Relaxed structures from a DFT study of the aqueous cleavage of the Si-N bond of Si(OH)3-NHSi(NH2)3 (a cluster model of silicon nitride) by HF; 3 further explicit waters

They can include metastable forms and fragments. Learned potentials proposed many of the starting structures.

The reactants' complex (1 F, 17 H, 4 N, 6 O and 2 Si atoms, singlet), relaxed in B3LYP-D4 in a continuum of water:
30
pbc="F F F"
N -1.069 -2.72 -0.076
Si -0.08 -1.359 -0.232
N 1.57 -1.81 -0.27
N -0.602 -0.646 -1.838
N -0.272 -0.084 0.885
Si 0.815 1.167 1.364
O 1.939 1.315 0.181
O -0.025 2.548 1.642
O 1.585 0.842 2.77
F 0.748 1.65 -2.055
O -1.183 2.884 -0.858
O -3.011 0.843 -1.306
O 2.43 -1.777 2.515
H -0.973 -3.352 0.717
H -2.016 -2.736 -0.449
H 1.824 -2.627 -0.824
H 2.259 -1.069 -0.412
H -1.579 -0.284 -1.775
H -0.021 0.213 -2.053
H -1.194 -0.041 1.322
H 1.566 1.479 -0.739
H -0.525 2.848 0.845
H 1.931 -0.084 2.821
H -0.544 -1.291 -2.634
H -1.367 3.756 -1.238
H -0.436 2.494 -1.402
H -2.441 1.621 -1.095
H -3.389 0.574 -0.455
H 1.927 -2.4 3.061
H 2.135 -1.953 1.59

The products' complex (1 F, 17 H, 4 N, 6 O and 2 Si atoms, singlet), relaxed in B3LYP-D4 in a continuum of water:
30
pbc="F F F"
N 2.626 -0.523 0.323
Si 1.489 -0.967 -0.901
N 1.67 -2.316 -1.912
N 1.232 0.406 -1.844
N 0.048 -1.424 0.123
Si 0.182 2.076 1.434
O 0.316 3.099 0.143
O 1.704 1.64 1.836
O -0.847 0.897 1.205
F -0.274 3.006 2.689
O -2.476 0.92 -0.892
O -2.498 -0.025 3.093
O -2.251 -1.715 -1.57
H 3.528 -0.184 -0.019
H 2.806 -1.219 1.05
H 1.531 -3.262 -1.562
H 2.345 -2.303 -2.674
H 1.27 1.35 -1.467
H 0.711 0.364 -2.716
H -0.3 -0.567 0.649
H -0.487 3.267 -0.372
H 2.078 0.875 1.316
H -0.753 -1.729 -0.472
H -2.368 0.526 3.878
H -1.886 0.951 -0.083
H -3.351 1.193 -0.579
H -2.408 -0.75 -1.399
H -1.867 0.347 2.415
H -1.999 -1.767 -2.504
H 0.23 -2.166 0.809

An intermediate (1 F, 17 H, 4 N, 6 O and 2 Si atoms, singlet), relaxed in B3LYP-D4 in a continuum of water:
30
pbc="F F F"
N 0.539 2.444 -0.303
Si 1.094 0.841 -0.03
N 2.299 0.961 1.163
N 1.756 -0.157 -1.273
N -0.368 -0.076 0.504
Si -2.051 -0.176 -0.595
O -2.146 -1.817 -0.415
O -2.723 0.825 0.577
O -1.148 0.468 -1.844
F -3.49 -0.153 -1.516
O 2.325 -2.713 -0.248
O -1.375 3.001 1.791
O -0.121 -3.179 0.819
H -1.962 2.28 1.482
H 1.255 3.168 -0.37
H 2.884 0.165 1.403
H 2.205 1.604 1.945
H 2.659 0.145 -1.641
H 1.127 -0.343 -2.055
H -0.071 -1.04 0.708
H -1.434 -2.304 0.056
H -3.645 1.059 0.393
H -0.659 0.29 1.417
H 2.547 -3.29 -0.994
H 2.153 -1.817 -0.652
H -0.026 -3.238 1.781
H 0.799 -3.081 0.459
H -0.632 2.94 1.145
H -0.146 2.568 -1.048
H -1.646 0.626 -2.658
